Calculated properties

formula & space group & system & functional & maximum S²σ/τ at 300 K [×10¹⁰ W/(m K² s)] & maximum S²σ/τ at 600 K [×10¹⁰ W/(m K² s)] & maximum S²σ/τ at 900 K [×10¹⁰ W/(m K² s)] \\
\hline
Sr2CaSnSe4 & P2/m & electrons & r²SCAN with spin–orbit coupling & 16 & 42 & 69 \\
Na3MgCO7P & P21/m & mobile electrons & r²SCAN with spin–orbit coupling & 3.2 & 8.7 & 15 \\